According to GGA-PBEsol, a neutral nickel-on-iridium antisite in ScIr2NiB [P4/mmm, No. 123] (calculated in a cell of 30 atoms) has a DOS within ~0.4 eV of EF of 0.324 states/eV per atom.

According to HSE, Co3PdNi [Cmcm] has a DOS within ~0.4 eV of EF of 0.355 states/eV per atom, a spin polarization near the Fermi level of -37.98 % and a maximum site-projected spin moment of 2.155 Bohr magnetons.

At the HSE level, a neutral manganese monovacancy in Nb2Mn3Rh [P6_3/mmc, No. 194] (calculated in a cell of 36 atoms) shows a DOS within ~0.4 eV of EF of 0.689 states/eV per atom.

At the HSE level, vanadium-site manganese in Ta2VMoC2 [P3m1, No. 156] (1/4 substitution) (remark: doubtful: the average over energy may be far from the value at the Fermi level itself, and can even change the other way) shows a DOS within ~0.4 eV of EF of 0.355 states/eV per atom.

According to HSE, iridium-site palladium in Sc4Ir2In [R-3m, No. 166] (1/8 substitution) has a DOS within ~0.4 eV of EF of 0.418 states/eV per atom.

At the HSE level, barium-site hafnium in BaLaSi2 [P2_1/m, No. 11] (1/8 substitution) shows a DOS within ~0.4 eV of EF of 0.536 states/eV per atom.

At the N12 level, a neutral sulfur-on-rhodium antisite in RhBiS2 [R-3m, No. 166] (calculated in a cell of 28 atoms) shows a DOS within ~0.4 eV of EF of 0.302 states/eV per atom.

At the rMS-RPBEl level, AgGaAl5 [P4/mmm, No. 123] shows a DOS within ~0.4 eV of EF of 0.393 states/eV per atom.